{"formula": "NiPd3", "sg": "Pm-3m", "xc": "DFT (LDA)", "D(E) averaged from about 0.4 eV below to about 0.4 eV above EF [states/eV per atom]": 1.562, "spin polarization near the Fermi level [%]": -38.48, "maximum local spin moment [Bohr magnetons]": 0.777}
{"formula": "Ga5AlP3As3", "sg": "Pm", "xc": "DFT (r2SCAN)", "lattice parameter along the a axis [angstrom]": 6.811, "b-axis length [angstrom]": 3.933, "lattice parameter c [angstrom]": 9.631}